DFT results

Compound & Symmetry & System & Method & Remark & Result \\
\hline
α-alumina & - & defect pair of a substitutional Ge impurity at the Al site and a substitutional N impurity at the O site, q = -1, S = 1/2, approximately C1 symmetry & r2SCAN on HSE06 geometries & this charge is never the stable one & net spin on all the Al atoms 0.02 electrons; net spin on all the Ge atoms 0.42 electrons; net spin on all the N atoms 0.10 electrons; net spin on all the O atoms 0.46 electrons \\
wurtzite aluminum nitride & P6_3mc & defect pair of a substitutional Ga impurity at the Al site and a substitutional Zn impurity at the Al site, net charge +1, S = 1 spin state, roughly Cs-symmetric & r2SCAN on HSE06 geometries & - & net spin on all the Al atoms 0.01 electrons; net spin on all the Ga atoms 0.00 electrons; net spin on all the N atoms 1.88 electrons; net spin on all the Zn atoms 0.11 electrons \\